| Compound | Case | Theory | Remark | Harmonic wavenumber [cm-1] |
|---|---|---|---|---|
| hydroxylated α-cristobalite SiO2(101) (single silanols, 4.9 OH/nm²) | band of the O-H stretch of hydrogen-bonded OH bonded to Hf and Si (one mode per cell) at the reacting site before the step O-HfCl3* + H2O2 → O-HfCl2(OOH)* + HCl (earlier: HfCl4 binds at O-H and loses Cl as HCl), in-plane cell area of 1.6 nm² | HSE06-D3(BJ) | such values missed their lab check in r2SCAN+rVV10 | 3656 |